Computed values

crystal	space group	system	functional	remark	result
the reaction C2H5* + O* → C2H4* + OH* on Mo(110)	-	-	rev-vdW-DF2	this method missed its lab check	activation energy relative to the separately adsorbed reactants 1.26 eV
bare CoSi2(111), ending in a Si-Co-Si trilayer	-	N atom (in C8H24N4Ta; bonded to 2 C and Ta; one of 3 alike) of reacted Ta(NMe2)5 (split into C8H24N4Ta (on Co and Si) and C2H6N (on Si)), coverage 0.91 per nm²	PBEsol ΔSCF on r2SCAN+rVV10 geometries	not checked against measurements; other products may be lower	N 1s photoemission binding-energy shift ΔE$_{b}$ from N bonded to 2 C and Ta in gas-phase PDMAT (averaged over the molecule's inequivalent atoms of this type), corrected by adding the surface's pre-adsorption work function 0.38 eV
aqueous conversion of [Cd(C2H3O2)(H2O)6]⁺ (pentagonal bipyramidal, singlet, ligand bound by 1 carboxyl O) to [Cd(C2H3O2)(H2O)4]⁺ (octahedral, singlet, ligand bound by 2 carboxyl O)	-	balanced by liquid water; ligand, in any protonation state: acetate	PBE0-D3(BJ)/SMD//B3LYP-D4 with no outer waters	not checked against measurements	standard Gibbs free energy change at 25 °C -20.7 kJ mol⁻¹
gaseous ZnH(NHtBu)	-	name: (tert-butylamido)hydridozinc	binary-encounter-Bethe (BEB) theory on Hartree-Fock orbitals with an ωB97M-V threshold	not checked against measurements	Maxwellian EII rate coefficient at kT_e = 2 eV 4.9e-16 m³/s; Maxwellian EII rate coefficient at kT_e = 3 eV 3.4e-15 m³/s; Maxwellian EII rate coefficient at kT_e = 5 eV 2.1e-14 m³/s; Maxwellian EII rate coefficient at kT_e = 10 eV 1.1e-13 m³/s
a-InGaZnO$_{4}$ (low density, 5.24 g/cc)	-	In atom (bonded to 6 O at 2.08 to 2.63 Å), non-defective cell, melt-quench realization 7	HSE06 on r2SCAN geometries	such values missed their lab check, which had only other elements; a learned potential made the glass	¹¹⁵In quadrupolar coupling constant C_Q 214 MHz
Al3Sc	Pm-3m	randomly placed Sc atoms on Al sites, 12.0 per 100 lattice sites, or 16% of the Al sites	r2SCAN on PBEsol geometries	-	estimated relative weight of Sc states in the Fermi-level PDOS 87 %; estimated relative weight of Al states in the Fermi-level PDOS 13 %
In-Ga-O in the amorphous phase (In:Ga at. ratio 1:5)	-	O atom (neighbours Ga at 1.86 Å (which has 4 O), Ga at 1.87 Å (3 O), Ga at 1.99 Å (4 O); 3.68 Å from the defect) at an O vacancy holding one H (charge 0; as H on metal; the missing O was bonded to 1 In and 2 Ga; nearest metals In at 1.9 Å, Ga at 2.0 Å, Ga at 2.3 Å, Ga at 3.2 Å and Ga at 3.6 Å)	LAK on r2SCAN geometries	a learned potential made the glass; this form is never the stable one in HSE06	N$_{s}$↑ − N$_{s}$↓ in the atom's PAW sphere 0.009 electrons; p-orbital spin population in the atom's PAW sphere 0.085 electrons
rock-salt TaC	Fm-3m	O on C's site next to a vacancy of C, in the lowest form on its migration path	r2SCAN	not checked against measurements	lowest eigenvalue of the elastic dipole tensor (positive for lattice expansion) -2.4 eV; median of the three elastic dipole tensor eigenvalues (positive when the crystal tends to expand) -1.4 eV; largest eigenvalue of the defect force-dipole tensor (positive when the defect expands the lattice) -0.8 eV
dissociative attachment process e + CS$_{2}$ → S + CS⁻ in the gas phase	-	-	B2GP-PLYP-D3(BJ)//ωB97X-D3(BJ)	not checked against measurements	0 K thermochemical limit for the reaction 4.62 eV
Pca2_1 Hf$_{0.5}$Zr$_{0.5}$O$_{2}$ (111) slab in vacuum (3 cation layers)	-	c as the polar axis, Hf layers alternating with Zr layers, 45 Å² surface cell with 1 H⁺ bound to the negative side and 1 OH⁻ to the positive side	r2SCAN on r2SCAN+rVV10 geometries	not checked against measurements; sensitive to the arrangement of H	vacuum level on the side the polarization points toward minus that on the opposite side 0.42 eV
clean RuAl(110)	-	Cl atom (bonded to Al and 2 Ru of the surface) of reacted MoCl5 (split into Cl4Mo (on Al and Ru) and Cl (on Al and Ru)), θ = 1.00 nm⁻²	r2SCAN+rVV10	other products may be lower	d(Cl–Al_surf) 2.34 Å; minimum Cl–Ru bond distance to the substrate 2.48 Å; d$_{max}$(Cl–Ru_surf) 2.50 Å; vertical offset Δz from the highest non-H atom of the pre-adsorption surface 1.9 Å
gaseous WO(NH2)⁻	-	triplet, anion of: amidooxotungsten	r2SCAN-D4//ωB97X-D3(BJ)	the singlet is spin-contaminated, so the true gap is probably about twice this; a ground state's spin is unsure	triplet-to-singlet electronic energy change -0.02 eV
gas-phase reaction SiF3(OEt) → SiF3(OH) + C2H4	-	-	transition-state theory on CCSD(T)//PBE0-D3(BJ)	not checked against measurements	log10 of the high-pressure-limit rate constant in s⁻¹ at 200 °C -14.3; log10 of the high-pressure-limit rate constant in s⁻¹ at 300 °C -9.4; log10 of the high-pressure-limit rate constant in s⁻¹ at 400 °C -5.9
ferroelectric orthorhombic zirconium dioxide	-	Ag$_{Zr}$ center	DD-RSH-CAM	-	nearest-neighbour Ag–O distance, charge state -2 2.09 Å; distance of the Ag atom from the lattice site, charge -2 0.18 Å; nearest-neighbour Ag–O distance, charge state -3 2.21 Å; distance of the Ag atom from the lattice site, charge -3 0.10 Å
α-quartz SiO2(0001) with 9.7 geminal silanols per nm²	-	etch step (*O)Si(OH)3 + H2O(g) + H2O(g) → *OH + H2O(g) + Si(OH)4(g) (H2O breaking the last Si-O back bond, with a second H2O as the proton's relay; once the site has reacted with 1 H2O), 1.44 nm² cell	r2SCAN+rVV10	this method missed its lab check on barriers; a higher saddle may lie on the way	barrier height ΔE‡ above the adsorbed pre-reaction complex 2.11 eV; transition-state energy relative to the separated reactants 0.88 eV; reverse barrier from the adsorbed products 1.93 eV
gas-phase electron-impact dissociative ionization GeO + e⁻ → O⁺ + Ge + 2e⁻	-	-	r2SCAN-D4//ωB97X-D3(BJ)	not checked against measurements; an atom's spin-orbit lowering may be too small	0 K thermochemical limit for the reaction 20.44 eV